First-principles data

PBEsol+DMFT run on hexagonal Ta2VFe3 in P6_3/mmc finished: largest lasting moment of a d shell in the paramagnet = 0.447 μB, largest instantaneous moment of a d shell = 1.828 μB, mass enhancement of the quasiparticles = 1.392
PBEsol+DMFT run on BaAg2VSe3S in P1 finished: largest lasting moment of a d shell in the paramagnet = 1.260 μB, largest instantaneous moment of a d shell = 2.031 μB, mass enhancement of the quasiparticles = 2.338